We ran r2SCAN on an O atom (bonded to 3 In and 1 Zn; 3.17 Å from the defect) at an O vacancy holding two H (charge +2; as one H on metal and a hydroxyl; the missing O was bonded to 2 In and 2 Zn; nearest metals In at 2.1 Å, In at 2.2 Å, Zn at 2.6 Å, Zn at 3.1 Å and Zn at 3.2 Å) in amorphous mixed oxide of indium, gallium and zinc in the atomic proportions 2:1:3 (remark: not checked against measurements; a learned potential made the glass; without the cell's charged background, about 0.2 eV higher per unit of positive charge; with the core hole its sign may differ) and found that its initial-state ΔBE(O 1s) vs. the O mean in the defect-free film is -0.01 eV and its O 1s BE shift (initial state only, same atom, defective minus pristine) is 0.05 eV. We ran r2SCAN on an O atom (bonded to 1 In and 2 Ga; 3.55 Å from the defect) at an O vacancy (charge +2; the missing O was bonded to 3 Ga; nearest metals Ga at 1.9 Å, Ga at 2.1 Å, Ga at 2.4 Å, Ga at 3.3 Å and Ga at 3.3 Å) in amorphous mixed oxide of indium, gallium and zinc in the atomic proportions 1:3:2 (remark: not checked against measurements; a learned potential made the glass; includes a lasting rearrangement of the glass; without the cell's charged background, about 0.2 eV higher per unit of positive charge; with the core hole its sign may differ) and found that its initial-state ΔBE(O 1s) vs. the O mean in the defect-free film is 0.21 eV and its O 1s BE shift (initial state only, same atom, defective minus pristine) is 0.18 eV.